DFT results

With r2SCAN+rVV10, we obtain for the band of the Hf-Cl stretch of Cl bonded to Hf (mixed with the motion of the slab's own bonds; the lower in wavenumber of 2 such; one mode per cell) at the reacting site after the step HfCl4 → HfCl3* + Cl* on unpassivated Si(100) reconstructed into asymmetric dimers with p(2×2) periodicity (cell covering 1.2 square nanometres) (remark: not checked against measurements; this method's intensities are noisy on Si and Ge, and weak ones by twofold or more; the product may have lower forms; less sure, as it couples to atoms that were held) an IR intensity per cell with the field normal to the surface of 0.7 km/mol.